We ran r2SCAN on zinc-blende MgSe (+1.6% biaxial strain in the (001) plane) and found that its average volume per atom is 26.4 Å³/atom.

We ran PBEsol on Sc3RhZn2 [P4/mmm, no. 123] (on the lattice of Y3RhZn2) and found that its average nearest-neighbour interatomic distance is 2.982 Å and its average distance from the Sc site to its first coordination shell is 3.157 Å.

We ran r2SCAN on Ti2MnB2 [Cmmm] and found that its softest optical mode frequency at q = 0 (negative if unstable) is 230.2 1/cm.

We ran PBEsol on NaLuAs2O6 [R3, no. 146] and found that its hole effective mass m_h* harmonically averaged over directions is 1.538 m_0.